Calculated properties

Within r2SCAN meta-GGA, PtLa2Si (Amm2, #38) is found to have a plasma frequency of 2.56 eV, a rms Fermi velocity of 3.88 ×10⁵ m/s, a resistivity times mean free path of 32.7 ×10⁻¹⁶ Ω m², a lowest plasma frequency of 2.08 eV, a highest plasma frequency of 3.12 eV and a resistivity times mean free path along best axis of 24.5 ×10⁻¹⁶ Ω m². InPtLa (P-62m, #189) was studied in r2SCAN meta-GGA, where its plasma frequency equals 3.22 eV, its rms Fermi velocity equals 3.42 ×10⁵ m/s, its resistivity times mean free path equals 18.8 ×10⁻¹⁶ Ω m², its lowest plasma frequency equals 2.86 eV, its highest plasma frequency equals 3.84 eV and its resistivity times mean free path along best axis equals 12.8 ×10⁻¹⁶ Ω m².